ScCr2Zn (space group P4/nmm) by r2SCAN => cell volume per atom 15.7 Å³/atom
CaTiVCoCu (space group P-3m1) by r2SCAN => cell volume per atom 19.0 Å³/atom
Cd₆BeCoCr₁₆S₃₂ (space group Pmm2, orthorhombic) by r2SCAN => cell volume per atom 18.8 Å³/atom
Th₂IrTe (space group P6₃/mmc, hexagonal) by r²SCAN+rVV10 => cell volume per atom 29.2 Å³/atom